DFT results

Calculations on rhombohedral Mg3MnSe2Te2 (space group R3m) with r²SCAN (remark: not the ground state; doubtful) yield an electron effective mass m* of 1.98 m0. Calculations on BaC2 (space group C2/m) with PET-MAD-S 1.6+D3(BJ) (machine-learned potential) yield a cell volume per atom of 23.2 A^3/atom. As measured, S (Fddd) has a band gap of 2.5 eV. Calculations on orthorhombic sulphur (space group Cmme) with r²SCAN+D3(BJ) yield a calculated electronic band gap of 1.18 eV. Calculations on cubic scandium aluminum oxide Sc3AlO (space group Pm-3m) with HSE yield a density of states N(E) averaged over approximately EF ± 0.4 eV of 0.550 states/eV per atom.